At the r²SCAN+rVV10 level, an unsupported w-AlN(11-20) film (P6_3mc, 12 cation layers) (bare) (remark: not checked against measurements) shows a surface excess stress parallel to the cell edge of length 4.97 Å (positive values indicate tension) of -0.73 N/m, a surface stress perpendicular to the 4.97 Å cell edge (tensile positive) of -0.73 N/m and a magnitude of the surface shear stress along the 4.97 Å cell edge of 0.00 N/m.